compound	symmetry	functional	result
Gd3Rh2Cd3	P-62m, No. 189	r2SCAN	cadmium electric field gradient (V_zz) 8.62 ×10²¹ V/m²; η of the EFG at Cd 0.55
YCo2Ga5	Immm, No. 71	r2SCAN	Re(ε) at 633 nm 2.7; ε″(633 nm) 17
LuPd2Si	Pnma	r2SCAN	interband ε_2 at 3 eV 11; interband ε_2 at 5 eV 6.8
InGaAl2Br8	P-3m1	r2SCAN+rVV10	Al 3p PDOS per atom integrated over occupied states 1.5; Br 4p PDOS per atom integrated over occupied states 5.4; bromine 4p band centre (filled states only, valence band top at zero) -1.94 eV
La4Sn2Sb	I-42d	r2SCAN	plasma frequency 1.44 eV; rms Fermi velocity ⟨v_F²⟩^(1/2) 1.80 ×10⁵ m/s; ρλ 47.0 ×10⁻¹⁶ Ω m²; lowest Drude plasma frequency 1.42 eV; maximum Drude plasma frequency 1.45 eV; ρ_0λ along the best axis 46.9 ×10⁻¹⁶ Ω m²
Y5Pd4Cu	P4/mmm, No. 123	r2SCAN	interband ε_2 at 0.5 eV 30; interband ε_2 at 0.75 eV 14; interband ε_2 at 1 eV 8.7; interband ε_2 at 1.25 eV 11; interband ε_2 at 1.5 eV 12; interband ε_2 at 2 eV 7.1
Bi3AsTe2	C2/c	r2SCAN+rVV10	plasma frequency 6.07 eV; rms Fermi velocity ⟨v_F²⟩^(1/2) 9.77 ×10⁵ m/s; ρλ 14.2 ×10⁻¹⁶ Ω m²; lowest Drude plasma frequency 4.28 eV; maximum Drude plasma frequency 7.87 eV; ρ_0λ along the best axis 9.21 ×10⁻¹⁶ Ω m²
Sc8P3NSe3	R-3m	r2SCAN	CIELAB lightness 59; a* coordinate in CIELAB color space 5; yellowness (b*) -6; chroma (C*_ab) 8
Rb2BaTa2O7	I4/mmm, No. 139	r2SCAN	effective mass of electrons in the (001) plane 0.32 mₑ
Sr2Sb2O2S3	C2/m, No. 12	r2SCAN	elastic constant C44 15.6 GPa; elastic constant C55 35.0 GPa; elastic constant C66 16.4 GPa; elastic constant C15 7.6 GPa; elastic constant C25 9.5 GPa; elastic constant C35 10.9 GPa
MgNiAl	Pnma, No. 62	r2SCAN	elastic constant C11 97.4 GPa; elastic constant C12 90.5 GPa; elastic constant C13 71.6 GPa; elastic constant C22 119 GPa; elastic constant C23 92.1 GPa; elastic constant C33 151 GPa
quadruple perovskite CaCu3Fe4O12	Im-3, No. 204	r2SCAN+U	formation enthalpy -1.45 eV/atom
quadruple perovskite TmCu3Fe4O12	-	r2SCAN+U	O 2p PDOS per atom integrated over occupied states 5.1; oxygen 2p band centre (filled states only, valence band top at zero) -3.09 eV
TlGaSiO4	P63	r2SCAN	energy offset between the first and second valence bands 0.00 eV
NiAs-type CoAs	-	HSE06	magnitude of the largest Co magnetic moment within atomic spheres 1.36 μ_B
K2ReOBr5	I4mm, No. 107	r2SCAN+rVV10	average volume per atom 28.5 Å3/atom